Simulation summary

## missing O atom with Cl added, near the boundary of amorphous Al2O3 on amorphous SiO2, 0.6 Å into the amorphous Al2O3 from interface 1
HISS results
remark: one site in one model; a lower structure may be missing; not checked against measurements
passivation reaction energy (negative if exothermic) exchanging atoms with Cl2 molecules (Fermi level at mid-gap of amorphous Al2O3): -2.32 eV
passivation reaction energy (negative if exothermic) from HCl, releasing 1/2 H2 (Fermi level at mid-gap of amorphous Al2O3): -1.30 eV

## alpha-quartz SiO2, Mg–Sn complex (Mg_Si–Sn_Si), in its lowest form at each charge
r2SCAN meta-GGA results
remark: the supercell may bias an open shell's anisotropy; not checked against measurements
slope of the formation energy with tensile biaxial strain in the (001) plane (charge -1, Fermi level at the valence band top): -129 meV/%
slope of the formation energy with tensile strain under uniaxial stress along [100] (charge -1, Fermi level at the valence band top, minimum over orientations): -84 meV/%
slope of the formation energy with tensile strain under uniaxial stress along [100] (charge -1, Fermi level at the valence band top, maximum over orientations): -30 meV/%

## H⁺ release from [Zn(C3H4N2)2(H2O)4]²⁺ yielding [Zn(C3H4N2)2(OH)(H2O)]⁺ + 2 H2O in water, ligand, in any protonation state: imidazole
r2SCAN-D4/SMD//B3LYP-D4 with 12 explicit outer waters results
remark: the same calculation in ωB97M-V/SMD missed its lab check; the method's mean absolute error on like measurements is 2.6 log units
pKa at 25 °C: 4.8

## w-AlN, Ca on the Al site (Ca_Al), charge 0, spin 1/2, about Cs symmetry, nucleus: N with 4 Al at 1.86 to 1.90 Å, 2.78 Å from the atom with the most spin, mean of 2 alike
r2SCAN on HSE06 geometries results
remark: in a test radical the isotropic part was over 25% off the all-electron value
isotropic ¹⁴N hyperfine coupling a: 4.63 MHz
axial ¹⁴N hyperfine coupling b (A∥ = a + 2b): 3.56 MHz

## Si dangling bond back-bonded to two Si and one O near the HfO2/Si(001) interface, 0.6 Å into the Si from interface 2, the lower (001) face of Si against HfO2, total charge 0, reaction: Si• + H2O → Si-OH + H
r2SCAN+rVV10 results
remark: one path at one site in one model; the released atom ends up bonded, not free; the start was held apart, and is no minimum; more than one step, with one saddle converged; the path dips below its start; not checked against measurements
forward barrier: 0.72 eV

## amorphous Si2N2O with 1.7 NH2, 3.4 OH and 3.4 NH per nm², etch step (*N)(*O)2Si(NH2) + HCl(g) → (*N)(*O)SiCl(NH2) + *OH (HCl breaking the Si-O back bond), at the Si that starts bonded to O at 1.63, O at 1.64, N at 1.71 and N at 1.72 Å, whose 1.63 Å bond breaks, 1.18 nm² cell
r2SCAN+rVV10 results
remark: one patch of a glass that a learned potential made; one site of one small amorphous model; the surface is metastable, as it has a lower form
highest occupied level of the slab (before the step, relative to vacuum): -5.58 eV
lowest unoccupied level of the slab (before the step, relative to vacuum): -1.15 eV

## clean InP(110), reaction As(CH3)3(g) → As(CH3)2* + CH3* (dissociative adsorption; As(CH3)2 goes to the P atom and CH3 to the In atom) at two bonded surface atoms (bare In and bare P), 1.47 nm² cell
rev-vdW-DF2//r2SCAN+rVV10 results
remark: not checked against measurements
adsorption energy before reaction (negative if bound): -1.00 eV
reaction energy (from the separated reactants to the product): -0.94 eV

## aqueous Si-N scission with the HF/H3O⁺ pair as the etchant (SiF3-N(CH3)SiH3 cluster for SiCN), 3 further explicit waters, etchant at 1 mol/L, its parts already together, associative path
ωB97M-V/C-PCM//B3LYP-D4 results
remark: this method missed its lab check
Gibbs energy of the reactant complex relative to the separated reactants (25 °C): 46.1 kJ/mol
Gibbs energy of the first transition state relative to the separated reactants (Si-F forms and H transfer, 25 °C): 62.8 kJ/mol
Gibbs energy of the first intermediate relative to the separated reactants (adduct, 25 °C): 62.6 kJ/mol
Gibbs energy of the second intermediate relative to the separated reactants (adduct, 25 °C): -27.2 kJ/mol
Gibbs energy of the product complex relative to the separated reactants (25 °C): -77.2 kJ/mol

## H/diamond(111) (one H on each outermost C), band of the skeletal bend at N bonded to two C and Hf (mixed with the skeletal bend at Hf bonded to C and three N; symmetric Hf-N stretch of N bonded to two C and Hf; one mode per cell) at the reacting site after the step C-H* + Hf(NMe2)4 → C-Hf(NMe2)3* + HNMe2, 0.9 nm² cell
r2SCAN+rVV10 results
remark: not checked against measurements; the product may have lower forms
infrared intensity (per cell, field normal to the surface): 3.1 km/mol

## wurtzite GaN, In–Li complex (In_Ga–Li_Ga), charge -1, spin 1/2, about Cs symmetry, nucleus: Ga with 4 N at 1.93 to 1.96 Å, 1.94 Å from the atom with the most spin, mean of 2 alike
r2SCAN on HSE06 geometries results
quadrupole coupling eQVzz/h of ⁶⁹Ga: 14.6 MHz
net spin on the atom (in its Voronoi cell): -0.006 electrons

## hydrogen interstitial defect in a-Ga-Zn-O, Ga/Zn = 1/2, 156-atom sample no. 1
r2SCAN + transition-state theory results
remark: a learned potential made the glass; the activation energy is too high, to judge by measurements
log10 of the defect's diffusivity in cm²/s (at 100 °C, Fermi level at the conduction band minimum, with trapping at charge -1): -17.0
log10 of the defect's diffusivity in cm²/s (at 200 °C, Fermi level at the conduction band minimum, with trapping at charge -1): -13.7
log10 of the defect's diffusivity in cm²/s (at 300 °C, Fermi level at the conduction band minimum, with trapping at charge -1): -11.6
log10 of the defect's diffusivity in cm²/s (at 400 °C, Fermi level at the conduction band minimum, with trapping at charge -1): -10.1

## gaseous pyridine
G0W0@ωB97X-D3(BJ)//ωB97X-D3(BJ) results
binding energy of occupied level 7 (counted from the highest, with levels of like energy grouped): 15.0 eV
binding energy of occupied level 8 (counted from the highest, with levels of like energy grouped): 16.2 eV
binding energy of occupied level 9 (counted from the highest, with levels of like energy grouped): 16.3 eV
binding energy of occupied level 10 (counted from the highest, with levels of like energy grouped): 17.9 eV

## V2N (space group #162), In on the N site (In_N), the lowest of the inequivalent sites, rich limits set by the pure elements or spontaneous vacancies, ignoring other compounds
RPBE on r2SCAN geometries results
remark: not checked against measurements
solution energy (V-rich, In from bulk In): 6.28 eV
solution energy (N-rich, In from bulk In): 8.83 eV

## diamond-cubic Ge (space group Fd-3m), Hg on Ge's site, at the measured lattice, charge 0, spin 1, about C3v symmetry, nucleus: Ge with 3 Ge at 2.42 to 2.44 Å and 1 Hg at 2.57 Å, 2.57 Å from the atom with the most spin, mean of 3 alike
DD-PBE0 on HSE06 geometries results
remark: the ground state is unsure; probably depends on the cell's size; sensitive to the k-mesh
net spin on the atom (in its Voronoi cell): 0.146 electrons

## m-HfO2, Sr–Cu complex (Sr_Hf–Cu_i), charge +2, spin 1/2, about C1 symmetry, nucleus: Sr with 7 O at 2.28 to 2.53 Å, part of the defect, 2.37 Å from the atom with the most spin
DD-PBE0 on HSE06 geometries results
remark: the isotropic part lacks core polarization
isotropic ⁸⁷Sr hyperfine coupling a: -17.7 MHz
axial ⁸⁷Sr hyperfine coupling b (A∥ = a + 2b): -5.70 MHz

## lone W adatom on the Ta-alloyed Cu(100) surface, with Ta in 25% of top-layer sites
r2SCAN+rVV10 results
remark: a lower site may have been missed; the adatom is metastable, as it's lower once it enters or rearranges the surface; the adatom is partly embedded, or the surface buckles under it; the added element's arrangement is assumed
energy change on exchange with a surface atom: -1.452 eV

## the aqueous cleavage of the Si-H bond of Si(OSiH3)2(SiH3)-H (a cluster model of silicon's native oxide) by NH2O⁻, 3 further explicit waters, etchant at 1 mol/L, associative path
PBE0-D3(BJ)/SMD//B3LYP-D4 results
remark: this method missed its lab check; no saddle was found, so a constrained structure stands in for it
Gibbs energy of the first transition state relative to the separated reactants (Si-O forms, 25 °C): 29.6 kJ/mol

## amorphous InGaZnO4 (a-InGaZnO4), O atom (bonded to 3 In and 1 Zn; 3.20 Å from the defect) at an O vacancy with one H 4.2 Å away (charge -1; as H on metal; the missing O was bonded to 2 In, 1 Ga and 1 Zn; the metals nearest to the vacant site are In at 1.6 Å, In at 2.0 Å, Zn at 2.2 Å, Ga at 3.3 Å and Ga at 3.4 Å)
r2SCAN meta-GGA results
remark: not checked against measurements; a learned potential made the glass; metals trap two of the electrons, and in HSE06 such forms are almost never as stable as charge +1; without the cell's charged background, about 0.2 eV higher per unit of positive charge; with the core hole its sign may differ
initial-state O 1s binding-energy shift (relative to its element's mean in the defect-free film): -0.49 eV
initial-state O 1s binding-energy shift (relative to the same atom without the defect): -0.17 eV

## clean p(2×2)-reconstructed Si0.5Ge0.5(100) surface with asymmetric dimers, C atom (bonded to 3 F and C; one of 2 alike) of intact adsorbed hexafluoroacetylacetone (enol), coverage 0.82 per nm²
r2SCAN ΔSCF on r2SCAN+rVV10 geometries results
remark: not checked against measurements; one random arrangement of the alloy
initial-state part of the C 1s shift (relative to C bonded to 3 F and C in gaseous Hhfac, a mean over 2 such atoms): -0.41 eV

## bare RuAl(110), ordered monolayer of the phosphonic acid C10H6F17O3P (R-PO(OH)2 → RPO3H* + ½ H2, R = 1H,1H,2H,2H-perfluorodecyl), 2.28 molecules per nm², 2 per cell
BEEF-vdW on rev-vdW-DF2 geometries results
remark: not checked against measurements; r2SCAN+rVV10's magnetism here may be an artefact
reaction energy per molecule (from the uncoated surface and the gas, negative if favourable): -2.16 eV
work function of the uncoated surface: 4.92 eV

## GaF3(01-12) slab at its fivefold-coordinated site, reaction Ga(SCH3)2* + F* → Ga vacancy + GaF(SCH3)2(g) at a top Ga atom (originally bonded to 5 F), 2.01 nm² cell
HSE06-D3(BJ)//r2SCAN+rVV10 results
remark: not checked against measurements; a state may be metastable
desorption energy of the etch product: 4.20 eV

## Pbcn ZrO2 (111) slab in vacuum (5 cation layers), indexed on a 5.0 × 5.6 × 5.2 Å cell, with 1 HF taken up on each face per 48 Å² cell
r2SCAN+rVV10 results
remark: not checked against measurements; the Pbcn crystal isn't quite a minimum; it may have no barrier to the lower form; sensitive to the arrangement of H; only metastable
magnitude of the difference between its faces' vacuum levels: 0.55 eV

## N3≡Ga• + NH2 near the polar-face SiO2/GaN interface, 0.7 Å into the GaN from interface 1, the Ga face, (0001), of GaN against SiO2
HISS results
remark: one site in one model; the site was built around H, so may be tight; a lower structure may be missing; the passivant also bonds to other atoms; its depth differs with its charge; not checked against measurements
binding energy (positive if bound) relative to a free NH2 radical (charge 0 before and after): 4.20 eV
binding energy (positive if bound) relative to a free NH2 radical (Fermi level at the VBM of GaN): 2.89 eV
binding energy (positive if bound) relative to a free NH2 radical (Fermi level at mid-gap of GaN): 2.74 eV
binding energy (positive if bound) relative to a free NH2 radical (Fermi level at the CBM of GaN): 4.20 eV

## (110)-oriented silicon with hydrogen surface termination outside the reaction site, band of the Si-H stretch of SiH3 bonded to Si (2 modes per cell) at the reacting site after the step Si2H6(g) → Si2H5* + H* (at two bonded surface atoms (bare Si and bare Ge)), 1.3 nm² cell
r2SCAN+rVV10 results
remark: the product may have lower forms
mean length of the stretching bonds: 1.486 Å
Cartesian force constant between the bond's two atoms (along the bond): 16.6 eV/Å²